{"compound": "ordered Cd₀.₇₅Zn₀.₂₅O", "space_group": "#31", "system": "hydrogen interstitial defect, in the growth that favours it most", "method": "r2SCAN with HSE06 band edges", "formation energy E_f of the defect with charge 0 for a Fermi level at the top of the valence band [eV]": 0.20}
{"compound": "Rb₂PbO₃", "space_group": "#62", "system": "chlorine substituting for oxygen, site 4c at 0.34 0.25 0.39, in the growth that favours it most", "method": "r2SCAN with HSE06 band edges", "remark": "further charges may be stable", "formation energy E_f of the defect with charge +1 for a Fermi level at the top of the valence band [eV]": -0.39}
{"compound": "Mg2B2O5", "space_group": "P-1", "system": "C on O's site, site 2i at 0.06 0.86 0.3, in the growth that favours it most", "method": "r2SCAN with HSE06 band edges", "remark": "further charges may be stable", "formation energy E_f of the defect with charge +4 for a Fermi level at the top of the valence band [eV]": -2.78, "formation energy E_f of the defect with charge +3 for a Fermi level at the top of the valence band [eV]": -1.00, "formation energy E_f of the defect with charge +2 for a Fermi level at the top of the valence band [eV]": -0.30}
{"compound": "SrCa2P2", "space_group": "P-3m1", "system": "Mn on Ca's site, in the growth that favours it most", "method": "r2SCAN+rVV10 with HSE06 band edges", "formation energy E_f of the defect with charge +3 for a Fermi level at the top of the valence band [eV]": 0.30, "formation energy E_f of the defect with charge +2 for a Fermi level at the top of the valence band [eV]": 0.23, "formation energy E_f of the defect with charge +1 for a Fermi level at the top of the valence band [eV]": 0.36, "formation energy E_f of the defect with charge 0 for a Fermi level at the top of the valence band [eV]": 0.68}
{"compound": "AgZnVO₄", "space_group": "#82", "system": "fluorine substituting for oxygen, in equilibrium with the phases into which the crystal would decompose", "method": "r2SCAN with HSE06 band edges", "formation energy E_f of the defect with charge +1 for a Fermi level at the top of the valence band [eV]": -0.67}
{"compound": "beta-RbSmMo₂O₈", "system": "niobium substituting for molybdenum, in the growth that favours it most", "method": "r2SCAN with HSE06 band edges", "remark": "further charges may be stable", "formation energy E_f of the defect with charge 0 for a Fermi level at the top of the valence band [eV]": 2.39, "formation energy E_f of the defect with charge -1 for a Fermi level at the top of the valence band [eV]": 3.83}
{"compound": "BaSbO(BO₃)", "space_group": "#62", "system": "barium antisite on the antimony site, in the growth that favours it most", "method": "r2SCAN with HSE06 band edges", "formation energy E_f of the defect with charge 0 for a Fermi level at the top of the valence band [eV]": 2.64, "formation energy E_f of the defect with charge -1 for a Fermi level at the top of the valence band [eV]": 3.84}
{"compound": "calcium orthogermanate", "space_group": "#62", "system": "aluminum substituting for germanium, in the growth that favours it most", "method": "r2SCAN with HSE06 band edges", "formation energy E_f of the defect with charge +1 for a Fermi level at the top of the valence band [eV]": 1.13, "formation energy E_f of the defect with charge 0 for a Fermi level at the top of the valence band [eV]": 1.18, "formation energy E_f of the defect with charge -1 for a Fermi level at the top of the valence band [eV]": 3.20}
{"compound": "γ-yttrium disilicate", "system": "interstitial oxygen, in the growth that favours it most", "method": "r2SCAN with HSE06 band edges", "formation energy E_f of the defect with charge +2 for a Fermi level at the top of the valence band [eV]": 0.34}
{"compound": "ordered Mg₀.₅Cd₀.₅O", "space_group": "#8", "system": "chlorine substituting for oxygen, site 2a at 0.31 0 0.46, in the growth that favours it most", "method": "r2SCAN with HSE06 band edges", "remark": "further charges may be stable", "formation energy E_f of the defect with charge 0 for a Fermi level at the top of the valence band [eV]": 0.83}
{"compound": "lanthanum hafnate pyrochlore", "system": "niobium substituting for hafnium, in the growth that favours it most", "method": "r2SCAN with HSE06 band edges", "formation energy E_f of the defect with charge +1 for a Fermi level at the top of the valence band [eV]": -3.82, "formation energy E_f of the defect with charge 0 for a Fermi level at the top of the valence band [eV]": 0.51, "formation energy E_f of the defect with charge -1 for a Fermi level at the top of the valence band [eV]": 5.30, "formation energy E_f of the defect with charge -2 for a Fermi level at the top of the valence band [eV]": 10.17, "formation energy E_f of the defect with charge -3 for a Fermi level at the top of the valence band [eV]": 15.18}
{"compound": "Ca3Al2O6", "space_group": "I4/mmm", "system": "Fe on Al's site, in the growth that favours it most", "method": "r2SCAN with HSE06 band edges", "formation energy E_f of the defect with charge +1 for a Fermi level at the top of the valence band [eV]": -0.94, "formation energy E_f of the defect with charge 0 for a Fermi level at the top of the valence band [eV]": 0.17}
{"compound": "GaAl4P5", "space_group": "Imm2", "system": "interstitial Al, in the growth that favours it most", "method": "r2SCAN with HSE06 band edges", "remark": "further charges may be stable", "formation energy E_f of the defect with charge +1 for a Fermi level at the top of the valence band [eV]": 1.63}
{"compound": "β-barium orthotitanate", "system": "aluminum substituting for titanium, in the growth that favours it most", "method": "r2SCAN with HSE06 band edges", "remark": "further charges may be stable", "formation energy E_f of the defect with charge 0 for a Fermi level at the top of the valence band [eV]": 1.06, "formation energy E_f of the defect with charge -1 for a Fermi level at the top of the valence band [eV]": 2.35}
{"compound": "C₈H₁₂Br₂O₄", "space_group": "#14", "system": "fluorine substituting for oxygen, site 4e at 0.45 0.14 0.26, in equilibrium with the phases into which the crystal would decompose", "method": "r2SCAN+rVV10 with HSE06 band edges", "formation energy E_f of the defect with charge +1 for a Fermi level at the top of the valence band [eV]": -0.76}
{"compound": "Ba₄Ti₃O₁₀", "space_group": "#42", "system": "fluorine substituting for oxygen, site 8c at 0 0.2 0.52, in the growth that favours it most", "method": "r2SCAN with HSE06 band edges", "remark": "further charges may be stable", "formation energy E_f of the defect with charge 0 for a Fermi level at the top of the valence band [eV]": -0.10}